Simulation summary

We ran HSE06+D3(BJ) on a Mo vacancy near the interface of amorphous HfO2 on monolayer MoS2 (3.0 Å into the monolayer MoS2 from interface 1, at a site bonded to 6 S) (remark: one site in one model; the carrier is trapped on other atoms nearby) and found that its net magnetic moment (spin only) in charge state 0 is 2 μB, its shortest S···S separation across the vacancy, charge state 0 is 2.85 angstrom and its largest atomic Hirshfeld spin population, on Mo, charge state 0 is 0.36 μB. We ran HSE06 on r2SCAN geometries on an O atom (bonded to 1 Ga and 2 Zn; 3.20 Å from the defect) at interstitial H (charge -1; as a hydroxyl; nearest metals Zn at 2.5 Å, Zn at 2.6 Å, Zn at 2.6 Å, Zn at 2.6 Å and In at 2.7 Å) in amorphous indium gallium zinc oxide with an atomic ratio of In:Ga:Zn = 1:1:2 (remark: such values missed their lab check; a learned potential made the glass; it may ionize in a larger cell; metals trap two of the electrons, and in HSE06 such forms are almost never as stable as charge +1; includes a lasting rearrangement of the glass) and found that its ¹⁷O C_Q is -4.39 MHz. We ran HISS on interstitial-type O defect near the boundary of non-crystalline Al₂O₃ on non-crystalline SiO₂ (0.9 Å into the amorphous Al2O3 from interface 2, bonded to 4 Al at charge +2, bonded to 4 Al at charge -2) (remark: one site in one model; a metastable level in HSE06; the defect moves or rebonds away from this site; not converged with the cell's size; an unsure charge correction; the same calculation in HSE06 missed its lab check) and found that its thermodynamic transition level ε(+2/+1) relative to the valence band maximum of amorphous Al₂O₃ is 1.22 eV. When (100) cleavage through a layer of substitutional Ta on Ti sites in TiN in Fm3̄m (2.79 Ta per nm² or 1 per 4 primitive cells of the plane, neutral cell, cut between atomic planes 2.12 Å apart, with Ti and N outermost on both sides) is calculated with r2SCAN, the unrelaxed E_sep (opening δ = 0.25 Å) is 0.484 J m⁻², the unrelaxed E_sep (opening δ = 0.38 Å) is 0.894 J m⁻², the unrelaxed E_sep (opening δ = 0.45 Å) is 1.121 J m⁻², the unrelaxed E_sep (opening δ = 0.65 Å) is 1.720 J m⁻², the unrelaxed E_sep (opening δ = 0.9 Å) is 2.297 J m⁻² and the unrelaxed E_sep (opening δ = 1.4 Å) is 2.925 J m⁻². We ran r2SCAN on a Ga dangling bond (backed by three N) after F addition, near the SiO₂/GaN(11̄00) interface (0.7 Å into the GaN from interface 2) (remark: one site in one model; the site was built around H, so may be tight; a lower structure may be missing; not checked against measurements) and found that its E_bind(F) referenced to F interstitial 5.2 Å deep in GaN, EF at valence-band maximum of GaN, positive for binding is 3.28 eV, its dissociation energy to interstitial F 5.2 Å inside the GaN, Fermi level at the middle of the GaN band gap is 3.28 eV and its F binding energy, interstitial reference 5.2 Å into the GaN (positive = bound), n-type limit with EF at the GaN CBM is 3.16 eV. When Zr on Ga's site next to a vacancy of Ga in beta-Ga2O3 in C2/m (in its lowest form at each charge) is calculated with r2SCAN (remark: the supercell may bias an open shell's anisotropy; not checked against measurements), the lowest eigenvalue of the elastic dipole tensor in charge state 0 (positive for lattice expansion) is 1.2 eV, the middle principal value of the elastic dipole tensor Pij at q = 0 (positive = expands the crystal) is 2.9 eV and the P1 in the 0 charge state (elastic dipole principal values ordered P1 ≥ P2 ≥ P3, positive for dilatation of the crystal) is 11.0 eV. When an O atom (bonded to 1 In, 1 Ga and 1 Zn; to 2 In, 1 Ga and 1 Zn without the defect; 3.03 Å from the defect) at interstitial H (charge +1; as a hydroxyl; nearest metals Ga at 2.4 Å, In at 2.6 Å, Zn at 2.9 Å, In at 3.1 Å and In at 3.2 Å) in amorphous In-Ga-Zn oxide (In:Ga:Zn = 5:1:6) is calculated with LAK on r2SCAN geometries (remark: such values missed their lab check; a learned potential made the glass), the ¹⁷O C_Q is -3.40 MHz. We ran r2SCAN on Hf-site Si next to Hf-site W in HfZrO₄ in Pc (polar orthorhombic phase, Hf and Zr in alternate (001) planes, charge +2, C1 symmetry, local vibrational mode: the 2nd highest of 3 found about its light atoms, mainly a stretch of O-Si) and found that its normalized kinetic energy distribution (KED) weight in the mode for a neighboring O atom 1.65 Å away from the defect's Si is 0.53, its mode kinetic energy fraction on the defect Si is 0.19, its normalized kinetic energy distribution (KED) weight in the mode for a neighboring O atom 1.67 Å away from the defect's Si is 0.17 and its normalized kinetic energy distribution (KED) weight in the mode for a neighboring O atom 1.69 Å away from the defect's Si is 0.02. When one impact of a neutral 25 eV Xe atom on single layer of WSe₂ (incident along the normal, on a line that passes 0.51 Å from Se at the top and 1.48 Å from W 1.7 Å below the top, slab at 0 K) is calculated with r2SCAN molecular dynamics (remark: not checked against measurements; one trajectory, not a mean), the number of unrestored bonds in the slab between the remaining atoms, after relaxing is 2 and the count of newly formed bonds among the remaining slab atoms after relaxation is 1. We ran RPBE ΔSCF on r2SCAN+rVV10 geometries on a Br atom (in Br3Ti; bonded to Ti, and to Ir of the surface; one of 2 alike) of reacted TiBr4 (split into Br3Ti (on Ir and O) and Br (on Ir)) on O-covered Ir(111) (0.25 ML, fcc sites, 2×2) (coverage 0.98 per nm²) (remark: its lab check passed, but had no case like this; other products may be lower) and found that its Br 3d5/2 binding energy (referenced to the Fermi level, calibrated to one measured line) is 68.28 eV. When one impact of a neutral 50 eV Ar atom on Cl-exchanged β-Si₃N₄(0001) (6.0 NH₂ and 6.0 NH per nm², 6.0 NH₂→Cl exchanges per nm²) (incident along the normal, on a line that passes 0.08 Å from H 0.7 Å above the top and 0.49 Å from N 0.1 Å below the top, slab at 0 K, depths below the host's highest atom, negative above it) is calculated with r2SCAN molecular dynamics (remark: one trajectory, not a mean), the slab kinetic energy at 27.2 fs is 11.28 eV, the slab kinetic energy at 27.7 fs is 11.97 eV, the slab kinetic energy at 59.5 fs is 11.48 eV, the slab kinetic energy at 132.9 fs is 11.41 eV, the slab kinetic energy at 194.6 fs is 7.93 eV and the slab kinetic energy at 236 fs is 8.08 eV. We ran r2SCAN-D4/SMD//B3LYP-D4 on the aqueous cleavage of the Ge-O bond of Ge(GeH3)3-OGeH3 (a cluster model of germanium's native oxide) by HF with H3O⁺ (3 further explicit waters, etchant at 1 mol/L, its parts already together, associative path) (remark: this method missed its lab check) and found that its activation free energy at 25 °C (largest rise from the reactants or any earlier minimum) is 20.7 kJ mol⁻¹ and its log10 of the reaction rate per bond in 1/s from the Eyring equation at 25 °C with the preassociated etchant complex at 1 M is 9.2.